formula; symmetry; method; atomic volume [Å³ per atom]
TiCo2Al; P4/mmm; MACE-MPA-0 (machine-learned potential); 12.5